Computed values

Crystal; Symmetry; Case; Functional; Remark; Result
beta-Si3N4; P63/m; Si on N's site next to a vacancy of N, charge -1, spin 1/2, on the N site with 3 Si at a mean 1.74 Å and the N site with 3 Si at a mean 1.74 Å, about C1 symmetry, nucleus: Si with 3 N at 1.74 to 1.78 Å and 1 Si at 2.21 Å, 4.73 Å from the atom with the most spin; r2SCAN on HSE06 geometries; "this charge is never the stable one; the isotropic part lacks core polarization"; "isotropic ²⁹Si hyperfine coupling a -196 MHz; axial ²⁹Si hyperfine coupling b (A∥ = a + 2b) -13.8 MHz"
Ge(111)–GeO₂ interface; -; "Ge atom (bonded to 4 O at 1.72 to 1.74 Å; 3.6 Å into the amorphous GeO2 from the interface) in a stack"; r2SCAN ΔSCF on HSE06 geometries; "atoms' shifts narrowly missed their lab check; one small model of the interface; includes this model's interface dipole"; core-level Ge 2p binding-energy shift (relative to the mean line inside the Ge) 2.09 eV
wurtzite ZnO; -; silver substituting for zinc, charge +1, spin 1, about Cs symmetry, nucleus: Zn with 4 O at 1.95 to 2.01 Å, 3.41 Å from the atom with the most spin, mean of 2 alike; r2SCAN on HSE06 geometries; -; "quadrupole coupling eQVzz/h of ⁶⁷Zn 8.69 MHz; net spin on the atom (in its Voronoi cell) 0.009 electrons"
amorphous In-Ga oxide (In:Ga = 3:1); -; "O atom (bonded to 4 Ga; 3.27 Å from the defect) at an O vacancy (charge +2; the missing O was bonded to 3 In and 1 Ga; nearest metals In at 2.2 Å, Ga at 2.3 Å, In at 2.3 Å, In at 2.8 Å and Ga at 3.1 Å)"; r2SCAN meta-GGA; "not checked against measurements; a learned potential made the glass; without the cell's charged background, about 0.2 eV higher per unit of positive charge; with the core hole its sign may differ"; "initial-state O 1s binding-energy shift (relative to its element's mean in the defect-free film) 0.96 eV; initial-state O 1s binding-energy shift (relative to the same atom without the defect) 0.30 eV"
diamond-cubic Ge; Fd3̄m, cubic; substitutional manganese dopant, net spin 4 μB at charge -1 and 5 μB at charge -2; HISS; such values missed their lab check; "emission width at 0 K (electron capture at charge -1) 0.08 eV; emission width at 0 K (hole capture at charge -2) 0.06 eV"
amorphous InGaZnO4 of low density (4.75 g/cm³); -; "In atom (bonded to 6 O; to 4 O without the defect; 2.63 Å from the defect) at interstitial H (charge +1; as a hydroxyl; nearest metals Zn at 2.6 Å, In at 2.6 Å, In at 2.7 Å, Ga at 3.3 Å and Ga at 3.6 Å)"; HSE06 on r2SCAN geometries; "such values missed their lab check, which had only other elements; a learned potential made the glass; includes a lasting rearrangement of the glass"; quadrupole coupling C_Q of ¹¹⁵In -171 MHz
2H-MoS₂; P6₃/mmc, hexagonal; hydrogen interstitial defect complexed with phosphorus substituting for sulfur, 2H polytype, at the measured lattice, charge 0, C3v symmetry, local vibrational mode: the highest of 2, mainly a stretch of P-H; r2SCAN meta-GGA; -; "share of the mode's kinetic energy (on the defect's H) 0.97; share of the mode's kinetic energy (on the defect's P) 0.03; angle of the motion from the c axis (for the defect's H) 0 degrees"
TaNI₃* on the N-terminated ε-TaN(101̄1) surface; -; -; rev-vdW-DF2; some starts fell apart, so it may be short-lived; "shortest bond from adsorbate Ta to surface N 2.04 Å; shortest bond from adsorbate Ta to surface Ta 2.71 Å; shortest bond from adsorbate I to surface Ta 2.97 Å; shortest bond from adsorbate N to surface Ta 2.06 Å; longest Ta-I bond length within the adsorbate 3.25 Å; Ta-N bond length within the adsorbate 1.91 Å"